[GGA-PBEsol] α-cristobalite SiO2(101) slab bearing 4.9 single silanols (≡Si-OH) per square nanometer of surface, band of the symmetric C-H stretch of CH3 bonded to Si (3 modes per cell) at the reacting site before the step O-SiMe3* + Si2Cl6 → O-Si(SiCl3)Cl2* + SiMe3Cl (earlier: SiMe3(NMe2) binds at O-H and loses NMe2 as HNMe2; SiCl3 = trichlorosilyl), cell area 1.6 nm² (remark: not checked against measurements): integrated IR absorption intensity per cell, polarised along the surface normal = 1.6 km/mol